crystal & symmetry & case & theory & result \\
\hline
Cs2 Pd1 Se2 & Immm & - & GGA-PBEsol & net magnetic moment 0.00 μB/atom \\
Ge1 O6 Zr2 & C2 & - & r²SCAN & calculated least direct gap 4.18 eV \\
Ca1 Ga2 Pt2 & I4/mmm & wavelength: 633, thickness: 10 & GGA-PBE & chroma C* 14; share of sunlight that a flat surface absorbs 31 %; transmittance of daylight through a film 10 nm thick 42 %; width of the hyperbolic range of photon energy 0.00 eV; contrast of the reflectance between polarisations at 633 nm 7 points \\
Ga6 Ge2 S3 Si1 & Pna2$_{1}$ & - & HSE & calculated least direct gap 1.81 eV \\